| Compound | Symmetry | Functional | Perceptual lightness L* | CIELAB red-green coordinate a* | Yellowness (b*) | Chroma (C*ab) |
|---|---|---|---|---|---|---|
| Y2AuSe | Cmcm | DFT (r2SCAN) | 73 | -2 | 25 | 25 |
| orthorhombic Ir6Mg5Ti | Immm | DFT (r2SCAN) | 77 | -1 | 0.00 | 1 |
| hexagonal Al4MgSr | P6/mmm | DFT (r2SCAN) | 85 | 0.00 | -1 | 1 |
| Y2IrPd3Ga4 | P-4m2 | DFT (r2SCAN) | 80 | 3 | 7 | 7 |
| tetragonal B2Ca2MgRh5 | P4/mbm | DFT (r2SCAN) | 76 | 0.00 | 2 | 2 |
| monoclinic STa6 | C2/c | DFT (r2SCAN) | 79 | 0.00 | 2 | 2 |
| tetragonal AlMgPt2Sr | I-4m2 | DFT (r2SCAN) | 81 | -1 | 13 | 13 |
| orthorhombic LaMgPd | Pmma | DFT (r2SCAN) | 81 | -1 | 13 | 13 |
| tetragonal CoScTi | P4/nmm | DFT (r2SCAN) | 73 | 9 | -8 | 12 |
| cubic CMg2SSc6 | Fm-3m | DFT (r2SCAN) | 76 | 1 | 4 | 4 |
| TiNbP | Pnma | DFT (r2SCAN) | 79 | -1 | 5 | 5 |
| Ag2Au3Sb | Cmmm | DFT (r2SCAN) | 86 | 0.00 | 4 | 4 |
| orthorhombic NiSiTe | Pca21 | DFT (r2SCAN) | 82 | 0.00 | -2 | 2 |
| cubic CuInZr | F-43m | DFT (r2SCAN) | 76 | -4 | 3 | 5 |
| tetragonal BaGaIn2Pd2 | P4/mmm | DFT (r2SCAN) | 82 | -4 | 7 | 8 |
| tetragonal Al5HfRh | P4/mmm | DFT (r2SCAN) | 77 | 0.00 | 3 | 3 |
| orthorhombic Co2NiSi2 | Pmma | DFT (r2SCAN) | 78 | 1 | 11 | 11 |
| orthorhombic La4PdPt3 | Pmm2 | DFT (r2SCAN) | 71 | 4 | -2 | 5 |
| orthorhombic AlCu3Sr4 | Pmm2 | DFT (r2SCAN) | 82 | -3 | 10 | 11 |
| hexagonal Ga3Mg3PdSi2 | P-62m | DFT (r2SCAN) | 81 | 4 | -1 | 4 |
| La2PdCu3 | Pmm2 | DFT (r2SCAN) | 73 | 4 | -4 | 6 |
| Nb3Zn3C | Fd-3m | DFT (r2SCAN) | 77 | -1 | 5 | 5 |
| Rh3Te2 | P21/m | DFT (r2SCAN) | 80 | 1 | 3 | 3 |
| orthorhombic MgTaZr | Cmme | DFT (r2SCAN) | 83 | 1 | 4 | 4 |